compound; case; functional; remark; net s spin on the atom (in its PAW sphere) [electrons]; net p spin on the atom (in its PAW sphere) [electrons]
amorphous InGaZnO4 (a-InGaZnO4); "O atom (neighbours Zn at 1.93 Å (which has 4 O), Zn at 1.93 Å (4 O), Ga at 1.97 Å (5 O), In at 2.34 Å (6 O); 2.74 Å from the defect) at interstitial H (charge 0; as H on metal; nearest metals Zn at 1.8 Å, Zn at 2.3 Å, In at 3.2 Å, Ga at 3.2 Å and In at 3.3 Å)"; r2SCAN meta-GGA; "a learned potential made the glass; the structure isn't a minimum in HSE06; this form is never the stable one in HSE06"; 0.002; 0.043